Computed values

crystal; space group; system; theory; result
CaCo2SiGe; I4mm; In substituting for Ge, 11.1% In; DFT (PBEsol); mean density of states in a window of roughly ±0.4 eV centred on EF 0.528 states/eV per atom
ScHfPt; Pnma; -; HSEsol; mean density of states in a window of roughly ±0.4 eV centred on EF 0.436 states/eV per atom
LiRhF₆; #148; Ir at the Rh position (Ir_Rh), sublattice concentration 1/4; vdW-DF; "mean density of states in a window of roughly ±0.4 eV centred on EF 0.514 states/eV per atom; spin polarization near EF -82.68 %; cell spin magnetic moment 8 μB; maximum local spin moment 1.299 μB"
Hf₂Ni₂Sn; #136; -; DFT (PBEsol); mean density of states in a window of roughly ±0.4 eV centred on EF 0.470 states/eV per atom
ordered In₀.₇₅Ga₀.₂₅Bi; #215; Si at the Ga position (Si_Ga), sublattice concentration 1/4; DFT-LDA; mean density of states in a window of roughly ±0.4 eV centred on EF 0.471 states/eV per atom
Ba3InO; Pm-3m; N substituting for O, 12.5% N; r2SCAN-L; mean density of states in a window of roughly ±0.4 eV centred on EF 0.818 states/eV per atom
Nb₂CSb; #166; Ge at the Sb position (Ge_Sb), sublattice concentration 1/13; TM; mean density of states in a window of roughly ±0.4 eV centred on EF 0.655 states/eV per atom
Pt₃B₂; #167; C at the B position (C_B), sublattice concentration 1/16; HSEsol; mean density of states in a window of roughly ±0.4 eV centred on EF 0.126 states/eV per atom